one-shot HSE06 on r2SCAN+rVV10 orbitals and geometries run on a free-standing (112) film of 6 cation layers cut from anatase (I41/amd) TiO2, with 1 HCl taken up on each face per 29 Å² cell (remark: not checked against measurements; sensitive to the arrangement of H) finished: ionization energy shift with respect to the bare film (referenced to the bulk band edge, average of both faces) = 0.54 eV
one-shot HSE06 on r2SCAN+rVV10 orbitals and geometries run on vacuum-separated Hf₀.₅Zr₀.₅O₂ (110) slab containing 8 cation layers and constructed from the monoclinic structure (space group P21/c), 38 Å² in-plane cell with alternate Hf and Zr layers, 3 O removed and 3 NH substituted at each of the two surfaces (remark: not checked against measurements; sensitive to the arrangement of H) finished: ionization energy shift with respect to the bare film (referenced to the bulk band edge, average of both faces) = -0.72 eV